Simulation summary

We ran r²SCAN+rVV10 on Cs₄AtCl₃ (space group #65) and found that its volume is 46.0 Å³ per atom.

We ran DFT-r2SCAN on ordered Zn₇Ga₀.₅Al₀.₅ (space group #123) and found that its Zn 3d projected DOS at the Fermi level (states/eV per Zn atom) is 0.010, its Ga 4s projected DOS at the Fermi level (states/eV per Ga atom) is 0.090, its Ga 4p projected DOS at the Fermi level (states/eV per Ga atom) is 0.38 and its Al 3p projected DOS at the Fermi level (states/eV per Al atom) is 0.38.

We ran r²SCAN+rVV10 on Ca₅Ag₂N₂ (space group #12) and found that its spectral reflectance R(λ) at 450 nm is 45 %, its spectral reflectance R(λ) at 550 nm is 46 %, its spectral reflectance R(λ) at 633 nm is 44 % and its spectral reflectance R(λ) at 650 nm is 43 %.

When Ni4TiS4 (space group I-42m) is calculated with DFT-HSE06, the calculated minimum direct band gap is 1.09 eV.

We ran r²SCAN+rVV10 shifted to the HSE06 gap on C₂₈H₂₂Cl₄N₂Pt (space group #2) and found that its calculated offset of the absorption onset above the band gap is 0.06 eV, its direct absorption onset at α = 10 μm⁻¹ is 3.99 eV, its 589 nm absorption coefficient due to k-conserving transitions is 0.00 per μm and its limiting efficiency of a 0.5-micrometre-thick solar cell based on the direct absorption spectrum is 6.4 %.

When AlSnO₃ (space group #162) is calculated with DFT-HSE06, the calculated minimum direct band gap is 3.47 eV, the calculated SOC-corrected band gap is 3.47 eV and the calculated smallest direct gap including spin–orbit coupling (SOC) is 3.47 eV.

We ran DFT-r2SCAN on CuC2N8·H2O (space group C2/c) and found that its net spin moment is 0.00 μ_B/atom.

When Cs2Rb3OsO6 (space group C2/m) is calculated with DFT-r2SCAN, the volume is 20.5 Å³ per atom.